Computed values

With HSE06 hybrid DFT, we obtain for C replacing Y in bixbyite Y$_2$O$_3$ (24d site, 6-fold O coordination, mean distance 2.28 Å) a shortest C–O separation, defect charge -3 of 1.49 Å and an off-centre displacement of the C atom at charge -3 of 2.26 Å. Calculations on interstitial C in alpha-quartz SiO$_2$ with HSE06 hybrid DFT yield a shortest C–O separation, defect charge +4 of 1.27 Å, a shortest C–O separation, defect charge +2 of 1.11 Å, a shortest C–O separation, defect charge -1 of 1.32 Å and a shortest C–O separation, defect charge -2 of 1.42 Å.